Calculated properties

1. ZnSe (space group P63/mmc): LDA formation energy -0.4 eV per atom; vs experiment: ZnSe (stilleite, F-43m): formation enthalpy -0.848 eV/atom (298 K)
2. RbNa2BN2 (space group No. 139): PBEsol electron effective mass 0.39 electron masses